Simulation summary

[a search for surface states (r2SCAN)] orthorhombic Zn3WN4 (space group Pmn21), face: (0 1 0), atoms: as cut: calculated combined extension of occupied and unoccupied surface states into the gap = 1.19 eV, calculated extent of occupied surface states into the band gap = 0.15 eV, calculated extension of empty surface states into the gap from the conduction band edge = 1.04 eV
[a search for surface states (r2SCAN+rVV10)] iridarsenite (iridium diarsenide), face: (0 0 1): calculated combined extension of occupied and unoccupied surface states into the gap = 0.92 eV